Calculated properties

When C on O's site in LaNb7O12 (P21/c) (site 2c at 0 0 0.5, in the growth that favours it most) is calculated with r²SCAN with HSE06 band edges (remark: further charges may be stable), the formation energy with Fermi level in mid gap is 2.04 eV.
When Ca on Y's site next to Hf on Y's site in cubic Y2O3 (Ia-3) is calculated with PBE0, the binding energy (positive if they attract) (Ca_Y(0) + Hf_Y(+1) → Ca_Y–Hf_Y(+1)) is 0.17 eV, the binding energy (positive if they attract) (Ca_Y(-1) + Hf_Y(+1) → Ca_Y–Hf_Y(0)) is 0.37 eV and the binding energy (positive if they attract) (Ca_Y(-1) + Hf_Y(0) → Ca_Y–Hf_Y(-1)) is 0.15 eV.
We ran HSE06 hybrid DFT on Ar migration by the interstitial mechanism in Si2N2O (Cmc21) (orthorhombic, charge 0) and found that its migration barrier (along [0 0 1]) is 0.78 eV.
We ran r2SCAN meta-GGA on a monoclinic Ba₅LaO₆(001) slab (No. 12) (top layer a half layer of Ba, then 3 O) and found that its tensile surface stress averaged over directions is 0.2 N/m.